DFT results

cubic zinc sulfide, ruthenium interstitial; HSE (remark: a lower state may be missing; less sure for a partly filled d or f shell; a charge may not be stable; the host's gap may be too narrow; this method missed its lab check); acceptor ionization energy (0/-1): 3.34 eV; Ec − ε(0/-1): 0.04 eV
missing Si atom close to the SiO₂/Si(111) heterointerface, 8.0 Å into Si from interface 1, 4-fold Si-coordinated site; HSE (remark: one site in one model; this method missed its lab check); A_iso(29Si) of the atom with the highest spin population, q = -1: -417.5 MHz
amorphous multicomponent oxide with In, Ga and Zn cations in a mole ratio of 4:1:1, O atom (bonded to 3 In; 2.82 Å from the defect) at interstitial H (charge -1; as a hydroxyl; nearest metals In at 2.5 Å, In at 2.5 Å, Zn at 2.5 Å, In at 2.8 Å and In at 3.0 Å); HSE06 on r²SCAN geometries (remark: such values missed their lab check; a learned potential made the glass; metals trap two of the electrons, and in HSE06 such forms are almost never as stable as charge +1; includes a lasting rearrangement of the glass); ¹⁷O quadrupole coupling constant (C_Q): 5.81 MHz
baddeleyite (zirconia), carbon incorporated on the oxygen sublattice paired with niobium incorporated on the zirconium sublattice, charge +3, on the O site with 3 Zr at 2.05 to 2.16 Å, atom: Nb with 6 O at 1.96 to 2.29 Å and 1 C at 2.03 Å, part of the defect; r²SCAN ΔSCF (remark: such values missed their lab check, which had only other elements); Nb 3d core-level binding energy shift relative to substitutional Nb on the Zr site in charge state +1: -0.57 eV; initial-state Nb 3d binding-energy shift with respect to the Nb_Zr defect with charge +1: -0.53 eV; final-state component of the Nb 3d CLS (vs. Nb_Zr with q = +1): -0.04 eV
aluminum nitride (AlN), gallium incorporated on the aluminum sublattice paired with a nitrogen vacancy, total spin moment of 0 μB in the +3 charge state and 1 μB in the +2 charge state; DD-r²SCAN; configuration-coordinate difference ΔQ between the q = +3 and q = +2 equilibrium geometries: 2.91 amu^½ Å; max. atomic displacement, +3/+2: 0.26 Å
alpha-alumina (R3̄c), silicon incorporated on the aluminum sublattice paired with zinc incorporated on the aluminum sublattice, defect charge +1, electron spin 1/2, point symmetry ~C1; HSE; total net spin on aluminum atoms: -0.01 electrons; total net spin on oxygen atoms: 0.88 electrons; total net spin on silicon atoms: 0.00 electrons; total net spin on zinc atoms: 0.14 electrons
rearranged form of bare monoclinic HfO2(001), recoil ejection of O from the surface, kick along the outward normal to the O atom, which has 4 O-Hf bonds to the surface and lies 2.13 Å below the highest atom, 1.06 nm² cell at 0 K; r²SCAN; mean length of its O–Hf bonds with the surface prior to the kick: 2.24 Å; initial Bader charge of the O recoil atom: -1.36 e; average QTAIM charge of the Hf atoms directly bonded to it before the impulse: 2.58 e
amorphous multicomponent oxide with In, Ga and Zn cations in a mole ratio of 2:1:2, Zn atom (bonded to 4 O; 3.28 Å from the defect) at an O vacancy holding two H (charge +2; as one H on metal and a hydroxyl; the missing O was bonded to 2 In and 1 Zn; nearest metals In at 1.8 Å, Zn at 2.5 Å, Zn at 2.7 Å, In at 2.8 Å and Zn at 3.2 Å); r²SCAN (remark: not checked against measurements; a learned potential made the glass; the structure isn't a minimum in HSE06; includes a lasting rearrangement of the glass; without the cell's charged background, about 0.2 eV higher per unit of positive charge; with the core hole its sign may differ); initial-state ΔBE(Zn 1s) vs. the Zn mean in the defect-free film: 0.02 eV; ΔEB(Zn 1s, initial state) with respect to the same site in the defect-free cell: -0.04 eV
non-crystalline HfO₂ confined between the (001) faces of two Ti₃AlC electrodes, Hf atom (bonded to 7 O at 2.02 to 2.55 Å and 1 Cl at 2.63 Å; bonded to the added Cl; 3.1 Å into the amorphous HfO2 from the electrode's outer plane) at Cl on O's site (1.9 Å into the amorphous HfO2 from the electrode's outer plane) in a stack; r²SCAN ΔSCF (remark: atoms' shifts narrowly missed their lab check; one small model of the interface; the stack's own moments are left out; a final state screened by an electron from the metal, up to 1 eV under the poorly screened one; the oxide's binding energies are probably too high); offset of the solid's Fermi-referenced Hf 4f binding energy from the vacuum-referenced Hf 4f ionization energy of gaseous HfF₄: -7.97 eV
acid-mediated hydrolysis of the silicon–chlorine bond by aqueous H₃O⁺ on a halogen-etched silicon surface modeled as a Si(SiH₃)₃–Cl cluster, 6 extra explicit H2O, [etchant] = 1 M, direct route, no adduct; LC-ωPBE-D3(BJ)/SMD//B3LYP-D4 (remark: this method missed its lab check; probably too high, as the hydronium must stay beside the bond); Gibbs free energy of association of the separated reactants into the reactant complex at 25 °C: 30.4 kJ/mol; relative free energy of the TS (Si-O formation, Si-Cl cleavage and H transfer, separated reactants = 0, 25 °C): 48.5 kJ/mol; Gibbs free energy of the product complex relative to the separated reactants at 25 °C: 32.6 kJ/mol
monoclinic IGZO (InGaZnO₄) (P2/m), rhenium incorporated on the gallium sublattice, Ga and Zn ordered in rows, charge +2, spin 1, about Cs symmetry, nucleus: In with 6 O at 2.15 to 2.31 Å, 3.69 Å from the atom with the most spin; PBEsol on HSE06 geometries; indium-115 quadrupole coupling constant eQV_zz/h: 211 MHz; net unpaired spin inside the atomic Voronoi polyhedron: 0.007 electrons
elementary step *NH₃ → *NH₂ + *H over Sc/Si-terminated ScSi(010) (lattice parameters ordered c < a < b); RPBE//rev-vdW-DF2 (remark: not checked against measurements); energy change of the surface reaction, each species adsorbed on its own: -0.67 eV
amorphous In-Ga-Zn oxide (In:Ga:Zn = 1:3:6), In atom (bonded to 5 O; to 6 O without the defect; 2.45 Å from the defect) at an O vacancy holding one H (charge -1; as H on metal; the missing O was bonded to 3 In and 1 Zn; nearest metals In at 2.1 Å, Zn at 2.3 Å, In at 2.4 Å, In at 2.4 Å and In at 3.1 Å); HSE06 on r²SCAN geometries (remark: such values missed their lab check, which had only other elements; a learned potential made the glass; it may ionize in a larger cell; metals trap two of the electrons, and in HSE06 such forms are almost never as stable as charge +1); ¹¹⁵In nuclear quadrupole coupling constant (C_Q): -182 MHz
the reactant complex of the gas-phase protolysis WO(OH)Cl3 + H2O → WO(OH)2Cl2 + HCl, singlet; ωB97X-D3(BJ); W-Cl bond length (bond that breaks during the reaction): 2.32 Å; Mayer bond order of the reaction's scissile W–Cl bond: 1.01; H-O bond length (bond that breaks during the reaction): 0.97 Å; Mayer bond order of the reaction's scissile H–O bond: 0.95; separation of the tungsten and oxygen atoms between which the reaction forms a bond: 2.45 Å; Mayer bond order of the new W–O bond made by the reaction: 0.26
antipolar orthorhombic (Pbca) Hf0.5Zr0.5O2 with Ti on 12.5% of the cation sites, clamped to the polar phase's (001) plane at -2% biaxial strain, in its own lowest orientation, one quasi-random Hf14Zr14Ti4O64 cell; DFT-LDA (remark: not checked against measurements); calculated bandgap (counting any defect levels): 2.96 eV
uncovered (111) face of aluminum, band of the symmetric C-H stretch of CH3 bonded to Al (one mode per cell) at the reacting site after the step SiMe3* → SiMe2* + Me* (earlier: SiMe3(NMe2) dissociates at its bond to NMe2), slab model with a cell area of 1.1 nm²; GGA-PBEsol (remark: such values missed their lab check in r2SCAN+rVV10; the product may have lower forms); harmonic vibrational frequency: 2925 cm⁻¹
4H-SiC (P63mc), Cl on C's site next to Sc on Si's site, 4H polytype, charge +1, spin 1/2, on the quasi-cubic site of C and the quasi-cubic site of Si, about Cs symmetry; r²SCAN on HSE06 geometries; total net spin on carbon atoms: 0.24 electrons; total net spin on chlorine atoms: 0.02 electrons; total net spin on scandium atoms: 0.00 electrons; total net spin on silicon atoms: 0.73 electrons
wurtzite Al₀.₇₅Sc₀.₂₅N co-doped with Mg (8.33% of cation sites) and Hf (8.33% of cation sites), zero pressure, one Al₂₈Sc₁₂Hf₄Mg₄N₄₈ SQS; HSE06 on r²SCAN+rVV10 geometries (remark: this method missed its lab check); calculated bandgap (counting any defect levels): 3.60 eV
an O vacancy near the interface of amorphous La2O3 on amorphous SiO2, 5.8 Å into the amorphous La2O3 from interface 2, at a site bonded to 3 La; HISS (remark: one site in one model; the glass itself may hold the carrier; a lower structure may be missing; the same calculation in HSE06 missed its lab check); +2/+1 CTL referenced to the VBM of amorphous La₂O₃: 4.41 eV
decomposition of surface-bound SiF₂CH₃ to surface-bound SiFCH₃ and fluorine adatom on Pt(111); optB88-vdW//rev-vdW-DF2 (remark: the same calculation in rev-vdW-DF2 missed its lab check); Ea from the adsorbed reactant: 1.68 eV
Zn4 cluster on defective freestanding 1L-MoS₂, with 1 of every 16 top-face S atoms missing, before reaction with the surface; r²SCAN+rVV10 (remark: this method missed its lab check; the flat form isn't level); heaped or upright minus flat-lying energy difference: -0.28 eV
otherwise H-terminated Ge(110), reaction Br* + H* → HBr(g) (recombinative desorption) at two top atoms that face each other across a trough (Ge-Br and Ge-H), 1.36 nm² simulation cell; RPBE//r²SCAN+rVV10 (remark: r2SCAN+rVV10 missed its lab check on barriers; no saddle was found); activation energy barrier (Ea): 1.89 eV; effective energy barrier including the desorption step (largest climb from any state to any later state): 1.93 eV
(0001)-oriented hexagonal La₂O₃ with a hydroxylated surface carrying 10.0 OH sites per nm², N atom (in C9H24N3Zr; bonded to 2 C and Zr; accepting an H bond from O; one of 3 alike) of the adsorbed product of the step O-H* + Zr(NEtMe)4 → O-Zr(NEtMe)3* + HNEtMe, at a coverage of 0.83/nm²; r²SCAN ΔSCF on r²SCAN+rVV10 geometries (remark: not checked against measurements; one of several forms of this termination; the surface is metastable, as it has a lower form; the product may have lower forms); initial-state part of the N 1s shift (relative to N bonded to 2 C and Zr in gaseous Zr(NEtMe)4): -0.76 eV
clean Si(001)-2×1, band of the Ge-H stretch of GeH bonded to three Si (one mode per cell) at the reacting site after the step SiH3CH3(g) → SiH2CH3* + H* (at neighbouring atoms of two dimers in one row (bare Ge and bare Ge)), 2.4 nm² cell; rev-vdW-DF2 (remark: not checked against measurements; the product may have lower forms); infrared intensity per cell for polarization perpendicular to the surface: 19 km/mol